{"formula": "AuRuF7", "sg": "P21/m, monoclinic", "xc": "r2SCAN+rVV10", "remark": "the magnetic order is undecided", "magnetic moment [μB per atom]": 0.00}
{"formula": "Ge2SiS6", "sg": "Pna21, orthorhombic", "xc": "r2SCAN+rVV10", "magnetic moment [μB per atom]": 0.00}
{"formula": "YFeOs", "sg": "Cmcm, orthorhombic", "xc": "r²SCAN", "magnetic moment [μB per atom]": 0.84}
{"formula": "Hf2Ga2N", "sg": "P3, trigonal", "xc": "r²SCAN", "magnetic moment [μB per atom]": 0.00}
{"formula": "ZnSnSe2", "sg": "P21/m, monoclinic", "xc": "r2SCAN+rVV10", "magnetic moment [μB per atom]": 0.00}
{"formula": "Ba3Ge4O6", "sg": "P-1, triclinic", "xc": "r²SCAN", "magnetic moment [μB per atom]": 0.00}
{"formula": "BC3N", "sg": "P3m1", "xc": "r²SCAN", "magnetic moment [μB per atom]": 0.01}
{"formula": "Sc2V5Co6Sn2Sb5", "sg": "I-4m2, tetragonal", "xc": "r²SCAN", "remark": "the magnetic order is undecided", "magnetic moment [μB per atom]": 0.09}
{"formula": "Fe2PdSe3", "sg": "Cmme, orthorhombic", "xc": "r2SCAN+rVV10", "magnetic moment [μB per atom]": 0.00}
{"formula": "Li8Ti5Mn3Co8Ge8", "sg": "I-43m, cubic", "xc": "r²SCAN", "magnetic moment [μB per atom]": 0.28}
{"formula": "WMo2N6", "sg": "I41/amd, tetragonal", "xc": "r²SCAN", "magnetic moment [μB per atom]": 0.00}
{"formula": "ZnNbN", "sg": "Amm2, orthorhombic", "xc": "r²SCAN", "magnetic moment [μB per atom]": 0.00}
{"formula": "WTe2", "sg": "P31m, trigonal", "xc": "r2SCAN+rVV10", "magnetic moment [μB per atom]": 0.00}
{"formula": "Mn2Sn", "sg": "P4/nmm, tetragonal", "xc": "r2SCAN+rVV10", "magnetic moment [μB per atom]": 0.00, "expt.": "Mn2Sn (P63/mmc): saturation moment per atom 0.9 μB"}
{"formula": "K2OsNbO6", "sg": "Fm-3m, cubic", "xc": "HSE06", "magnetic moment [μB per atom]": 0.00}
{"formula": "Ni2AlZr2N5", "sg": "Pm, monoclinic", "xc": "r²SCAN", "remark": "the magnetic order is undecided", "magnetic moment [μB per atom]": 0.12}
{"formula": "Sr2Y2Se5", "sg": "P4/mmm, tetragonal", "xc": "r²SCAN", "magnetic moment [μB per atom]": 0.00}
{"formula": "Heusler Fe2VGe", "xc": "r²SCAN", "magnetic moment [μB per atom]": 0.00}
{"formula": "Cr6Ru", "sg": "I4/mmm, tetragonal", "xc": "r²SCAN", "magnetic moment [μB per atom]": 0.00}
{"formula": "Co2PdS4", "sg": "Imma, orthorhombic", "xc": "r²SCAN", "magnetic moment [μB per atom]": 0.00}
{"formula": "HgTeS3", "sg": "Cc, monoclinic", "xc": "r²SCAN", "magnetic moment [μB per atom]": 0.00}
{"formula": "Sr3IrO5", "sg": "C2/c, monoclinic", "xc": "HSE06", "remark": "the magnetic order is undecided", "magnetic moment [μB per atom]": 0.04}
{"formula": "Ca3RuO5", "sg": "Pmma, orthorhombic", "xc": "r²SCAN", "magnetic moment [μB per atom]": 0.00}
{"formula": "Fe2SeS2", "sg": "P-1, triclinic", "xc": "r2SCAN+rVV10", "magnetic moment [μB per atom]": 0.09}
{"formula": "In13P11S3", "sg": "Cc, monoclinic", "xc": "r2SCAN+rVV10", "magnetic moment [μB per atom]": 0.00}
{"formula": "PtAu2CrO6", "sg": "P41, tetragonal", "xc": "r2SCAN+U", "remark": "the magnetic order is undecided", "magnetic moment [μB per atom]": 0.23}
{"formula": "Gd2TaO5", "sg": "P42/m, tetragonal", "xc": "r²SCAN", "remark": "the magnetic order is undecided", "magnetic moment [μB per atom]": 0.00}
{"formula": "Y2C3Sb", "sg": "Pc, monoclinic", "xc": "r2SCAN+rVV10", "magnetic moment [μB per atom]": 0.00}
{"formula": "Ta3AgSi", "sg": "C2, monoclinic", "xc": "r²SCAN", "remark": "the magnetic order is undecided", "magnetic moment [μB per atom]": 0.02}
{"formula": "LaPtPO", "sg": "P-1", "xc": "r2SCAN+rVV10", "magnetic moment [μB per atom]": 0.00}
{"formula": "Mo2S5", "sg": "P1, triclinic", "xc": "r2SCAN+rVV10", "magnetic moment [μB per atom]": 0.00}
{"formula": "HfS2", "sg": "R-3m, rhombohedral", "xc": "r2SCAN+rVV10", "magnetic moment [μB per atom]": 0.00}